TaAsO4 (Pnna); HSE06 with spin-orbit coupling where it matters, over all directions; m_e* 1.10 m_0
Zr10AlSb6O (P-31m); r2SCAN; mean atomic volume 20.7 Å3/atom
ordered Sb2Te1.5Se1.5 (Cm); r²SCAN+rVV10; calculated density 6.11 g cm⁻³; energy relative to the most stable decomposition products 3 meV per atom; E_coh 2.89 eV/atom
MnGaGe (Immm); r2SCAN; calculated energy gap 0.00 eV
PbAuO2 (P-1); vdW-DF-cx; calculated density 10.75 g cm⁻³; energy relative to the most stable decomposition products 63 meV per atom
Zr2Ta2C3 (R-3m), rich: C; r2SCAN; surface energy γ of the lowest-energy face in its most stable termination at the carbon-rich limit 2.02 J/m^2; work function of the most stable termination of the lowest-energy surface in the C-rich limit 3.98 eV
ZnInAlO4 (Cmcm); HSE06 (remark: with a line 84% as strong at 316 cm⁻¹); frequency of the most intense Raman mode above 50 cm⁻¹ calculated with HSE06 553 cm^-1
LaZn2PN4(10-11) surface (P3121); r2SCAN (remark: may be polar); surface energy 1.79 J/m^2
Mo5C2(31-1) surface (C2/c); r2SCAN; surface energy 2.83 J/m^2
SrRh2Zn9 (I41/amd); r2SCAN; lowest formation energy of an A_B + B_A antisite defect pair 0.43 eV
Hg4CdSe5 (I-4); r2SCAN; calculated density 7.39 g cm⁻³; energy relative to the most stable decomposition products 7 meV per atom; E_coh 1.91 eV/atom; D(E_F) 0.00 per eV per atom
ordered Ca2Hf0.5Ti0.5O4 (Pnnm); HSE06; net magnetization 0.00 μB/atom
Pr2NiIr3 (R-3m), (01-12) surface; RPBE; E_ads of CO (RPBE) -2.89 eV
Zn7Ta8MoO28 (P1); r2SCAN; bulk modulus K 127 GPa
KZn4P3 (R-3m); the study of doping limits (r²SCAN, against HSE06's band edges); CBM energy minus n-type Fermi-level pinning energy 0.40 eV; p-type doping limit above the VBM -0.42 eV
ordered GeSe0.875S0.125(001) surface (P-1); r²SCAN+rVV10; surface energy 0.25 J/m^2
YCoAsO (P4/nmm); r2SCAN; formation enthalpy -1.97 eV/atom
Nb2Fe3Ir (P63/mmc); r2SCAN; rigidity modulus 81 GPa; elastic modulus 214 GPa
Bi2MgO5 (Pbca); r2SCAN; mean atomic volume 14.0 Å3/atom
cinnabar-type HgSe (P3221); HSE06; calculated smallest valence-to-conduction band separation at the same k-point 1.49 eV [measured: HgSe (F-43m): band gap 0.0 eV (zero-gap material)]
diamond-cubic Ge (Fd-3m), (211) surface; LDA; electron work function 4.75 eV [measured: Ge (Fd-3m): work function 4.85 eV]
Hg2ZnS3 (Cmc21); r²SCAN+rVV10; mean atomic volume 23.3 Å3/atom
CaTi4(PO4)6 (R-3), (01-12) surface; r2SCAN (remark: may be polar); surface energy 1.02 J/m^2
HgZn3S4 (Pmn21); r²SCAN+rVV10; bulk modulus K 76 GPa
CaTm2Ge4O12 (Cmme); HSE06; formation enthalpy -2.49 eV/atom
Mn5Rh6Ga (Cmmm); r2SCAN; rigidity modulus 82 GPa; elastic modulus 214 GPa
Mn6Fe7 (C2/m); r2SCAN; mean atomic volume 12.5 Å3/atom
L12 Pd3Sn (Pm-3m); PBEsol; calculated density 11.59 g cm⁻³; energy relative to the most stable decomposition products -60 meV per atom; D(E_F) 0.22 per eV per atom
Fe2Pt3Al (P4/mmm); r2SCAN; mean atomic volume 14.0 Å3/atom
ordered Mg0.75Zn0.25Se (P-43m), start: r²SCAN; GW (G0W0 from r²SCAN); calculated energy gap 4.04 eV
PaOs (Cmcm); r2SCAN; calculated density 16.59 g cm⁻³; energy relative to the most stable decomposition products -181 meV per atom; E_coh 7.74 eV/atom; D(E_F) 0.67 per eV per atom
ordered Rb0.5K0.5Cl (R-3m); r2SCAN; mean atomic volume 33.6 Å3/atom